Within PET-OMat-S (machine-learned potential), CoPtCu (P3m1, No. 156) is found to have a formation energy of 0.01 eV atom⁻¹. TiSiO4 (F-43m, No. 216) was studied in PBE (remark: doubtful), where its formation energy equals -2.84 eV atom⁻¹. Ta3VSe10 (Amm2, No. 38) was studied in WC (remark: doubtful: it includes the strain energy of another functional's geometry), where its formation energy equals -0.28 eV atom⁻¹. antiperovskite Ti3InC (Pm-3m, No. 221) was studied in MS2 (remark: doubtful: it includes the strain energy of another functional's geometry), where its formation energy equals -0.61 eV atom⁻¹. Sr2TiPbO6 (I4/m, No. 87) was studied in SevenNet-0+D3(BJ) (machine-learned potential), where its formation energy equals -2.53 eV atom⁻¹. A15 Mo3Ir was studied in PET-OMat-S (machine-learned potential), where its formation energy equals -0.11 eV atom⁻¹. TiCoNiSi6 (P3m1, No. 156) was studied in LDA (remark: doubtful: it includes the strain energy of another functional's geometry), where its formation energy equals -0.47 eV atom⁻¹. YGa2AlP4 (Pm, No. 6) was studied in AM05 (remark: doubtful: it includes the strain energy of another functional's geometry), where its formation energy equals -0.48 eV atom⁻¹. MoRuCuAl6 (I4mm, No. 107) was studied in PET-OMat-S (machine-learned potential), where its formation energy equals -0.04 eV atom⁻¹. Ge3S4Se2 (P-3m1, No. 164) was studied in rVV10, where its formation energy equals -0.21 eV atom⁻¹. Y3Sc2In3N8 (Cm, No. 8) was studied in PBEsol, where its formation energy equals -1.15 eV atom⁻¹. Pt2Ir2SiGe3 (Pm, No. 6) was studied in r2SCAN (remark: doubtful: it includes the strain energy of another functional's geometry), where its formation energy equals -0.53 eV atom⁻¹. Ga3N2P (P3m1) was studied in MACE-MPA-0 (machine-learned potential), where its formation energy equals -0.27 eV atom⁻¹. Within r2SCAN, Fe2Te3 (P-31c, No. 163) (remark: doubtful: it includes the strain energy of another functional's geometry) is found to have a formation energy of 0.07 eV atom⁻¹. Nb2O5 (I4/mmm, No. 139) was studied in r2SCAN, where its formation energy equals -2.79 eV atom⁻¹. Measurements on Nb2O5 (phase not stated) find a formation enthalpy of -2.815 eV/atom (298 K). Within MACE-MPA-0 (machine-learned potential), GdHgTl (P63/mmc) is found to have a formation energy of -0.32 eV atom⁻¹. Within PBEsol, V2Se5 (I4/mmm, No. 139) is found to have a formation energy of -0.16 eV atom⁻¹. Within LDA, CaLa2TiO6 (P21/c) is found to have a formation energy of -3.60 eV atom⁻¹. Li2AsTaO6 (R3) was studied in PBEsol (remark: doubtful: it includes the strain energy of another functional's geometry), where its formation energy equals -2.12 eV atom⁻¹. Cd3HgZn2Se6 (Cm, No. 8) was studied in LAK (remark: doubtful: it includes the strain energy of another functional's geometry), where its formation energy equals -0.70 eV atom⁻¹. Within PW91, Ca2RuNbO6 (P4/mmm) (remark: doubtful: it includes the strain energy of another functional's geometry) is found to have a formation energy of -2.46 eV atom⁻¹. A 2D sheet of GaSe was studied in PBE+D4, where its formation energy equals -0.48 eV atom⁻¹. In3PAsSb (P3m1, No. 156) was studied in PBEsol, where its formation energy equals -0.12 eV atom⁻¹. Within rSCAN, ZnGeAs2 (R3m, No. 160) (remark: doubtful: it includes the strain energy of another functional's geometry) is found to have a formation energy of -0.16 eV atom⁻¹. Experimentally, ZnGeAs2 (I-42d) has a formation enthalpy of -73.2 kJ/mol. Within PET-OMat-S (machine-learned potential), Cd3ZnSe4 (Cmmm, No. 65) is found to have a formation energy of -0.46 eV atom⁻¹. Ge3Pb3C2 (R3m, No. 160) was studied in PBEsol (remark: doubtful: it includes the strain energy of another functional's geometry), where its formation energy equals 0.59 eV atom⁻¹. Within MACE-MPA-0 (machine-learned potential), Al2NAs (P3m1, No. 156) is found to have a formation energy of -0.68 eV atom⁻¹. InAl2AsP2 (Cm, No. 8) was studied in PBE, where its formation energy equals -0.46 eV atom⁻¹. Within PBE, ZrPtGe (F-43m, No. 216) is found to have a formation energy of -1.01 eV atom⁻¹. Gd2O3 (P-4m2, No. 115) was studied in r2SCAN (remark: doubtful: it includes the strain energy of another functional's geometry), where its formation energy equals -3.53 eV atom⁻¹. When Gd2O3 (phase not stated) is measured, the formation enthalpy is -1816 kJ/mol (from heat of combustion of Gd metal, per Gd atom). Within PBEsol, TaHf2NbSi4 (Pmmm, No. 47) is found to have a formation energy of -0.44 eV atom⁻¹. Within PBE+D3(BJ), Cu2SnO3 (Cc, No. 9) (remark: doubtful: it includes the strain energy of another functional's geometry) is found to have a formation energy of -0.71 eV atom⁻¹.